Computed values

compound  case  functional  remark  result
otherwise H-covered Si(001)-2×1, with its top layer of Ge  band of the twist of BH2 bonded to two Ge (mixed with the wag of H bonded to B and Ge; one mode per cell) at the reacting site after the step B2H6(g) → BH3* + BH3(g) (at the two atoms of one dimer (bare Ge and bare Ge)), cell covering 2.4 square nanometres  DFT-PBEsol  not checked against measurements; the product may have lower forms; rough, from few k-points  IIR per cell (in-plane, x + y) 1.2 km/mol
amorphous SiO2 with 4.1 OH per nm²  band of the bend of OH bonded to Si (the highest in wavenumber of 4 such; one mode per cell), 1.5 nm² cell  rev-vdW-DF2  not checked against measurements; one small patch, and a learned potential made the glass  IIR per cell (E ⊥ surface) 24 km/mol